Computed values

cubic Mn3AuN [Pm-3m, cubic] by DFT-r2SCAN (remark: the magnetic order is undecided) → largest atomic moment 3.29 μB, magnetisation 1.98 T, size of the spin polarisation at Fermi level 19 %, lead of parallel spins over the best other order 2 meV per magnetic atom
rubidium cobalt iodide (Rb$_{2}$CoI$_{4}$) [P2$_{1}$/m] by r2SCAN+U+rVV10 → largest atomic moment 2.58 μB, magnetisation 0.00 T, lead of parallel spins over the best other order -1 meV per magnetic atom